First-principles data

Compound	Functional	Intra-adsorbate Nb–H bond length [angstrom]
NbCp2 adsorbed on Si-terminated NbSi2(10-12)	rev-vdW-DF2	2.21